First-principles data

Calculations on a (100) film of K2Au3 (about 7 Å thick, with Cu for the outermost Au) with GGA-PBEsol yield a mean nearest-neighbour (NN) spacing of 2.805 Å, a thickness excluding van der Waals radii of 5.191 Å and a substituent–host NN distance in the slab of 2.516 Å.
Calculations on a sheet of Hf2TiS6 in C2/m (1 layer) with PBE+D3(BJ) yield an effective mass of electrons of 0.53 m_e.
With HSE03, we obtain for VSeS in P-6m2 a largest atomic spin magnetic moment of 1.085 Bohr magnetons.
Calculations on the point defect V<sub>Fe</sub><sup>0</sup> (next to 8 Fe) in Fe<sub>5</sub>Co<sub>3</sub> in Im-3m (supercell size: 32 atoms) with GGA-PBEsol yield a D(E) averaged from about 0.4 eV below to about 0.4 eV above E<sub>F</sub> of 0.678 states/eV per atom, a spin polarisation of the electronic states near the Fermi level of -40.25 %, a total magnetization of the cell of 70.61 Bohr magnetons and a largest atomic spin magnetic moment of 2.734 Bohr magnetons.
Calculations on the (001) surface of rock-salt LaAs in Fm-3m (6.1 Å film) with revPBE yield a work function Φ of 3.26 eV.
Calculations on the (100) surface of Li2Ag5 in C2/m (9.6 Å film) with GGA-PBE yield an E<sub>surf</sub> of 0.74 J/m2.
Calculations on a (100) slab of columbite titanium dioxide (slab thickness = 9.0 Å) with DFT-LDA yield a calculated lowest direct bandgap of 2.398 eV. As measured, bulk TiO2 (anatase, I41/amd) has a smallest direct gap of 3.5 eV.
Calculations on the point defect Cl<sub>B</sub> in ZrTaB<sub>2</sub> in R-3m (12.5% Cl substitution) with RPBE+SOC yield a D(E) averaged from about 0.4 eV below to about 0.4 eV above E<sub>F</sub> of 0.319 states/eV per atom.
Calculations on the point defect Sb<sub>Se</sub> (site 1 of 3) in W<sub>3</sub>MoS<sub>5</sub>Se<sub>3</sub> in P3m1 (sublattice concentration 1/9) with PBE+D3(BJ) (remark: doubtful: the moment doesn't fit the electron count, so bands are partly filled on this k-mesh) yield a total magnetization of the cell of 0.750 Bohr magnetons and a largest atomic spin magnetic moment of 0.091 Bohr magnetons.
Calculations on the point defect V<sub>Lu</sub><sup>0</sup> in cubic lutetium dihydride (supercell size: 24 atoms) with GGA-PBE (remark: doubtful: the average over energy may be far from the value at the Fermi level itself, and can even change the other way) yield a D(E) averaged from about 0.4 eV below to about 0.4 eV above E<sub>F</sub> of 0.187 states/eV per atom.
Calculations on NiCu<sub>2</sub> in C2/m with GGA-PBE yield a D(E) averaged from about 0.2 eV below to about 0.2 eV above E<sub>F</sub> of 0.708 states/eV per atom.
With GGA-PBEsol, we obtain for BaSrNb<sub>2</sub>O<sub>6</sub> in P4/mmm an a-axis lattice constant of 4.049 Å and a c-axis lattice parameter of 8.094 Å.
With MACE-MPA-0 (machine-learned potential), we obtain for the point defect P<sub>Te</sub> in Cd<sub>2</sub>SeTe in P3m1 (sublattice concentration 1/9) a substitution energy E<sub>sub</sub> of 0.85 eV.
Calculations on the point defect N<sub>i</sub><sup>0</sup> in In<sub>6</sub>GaAlN<sub>8</sub> in P3m1 (supercell size: 32 atoms) with HSE06+D3(BJ) yield a total magnetization of the cell of 1 Bohr magnetons and a largest atomic spin magnetic moment of 0.421 Bohr magnetons.
Calculations on Lu2TaNbO8 in Immm with HSE06@PBE yield a calculated electronic band gap of 4.41 eV.
With PET-OMat-S (machine-learned potential), we obtain for CsCl-type SiCo in Pm-3m a volume of 10.8 Å^3/atom.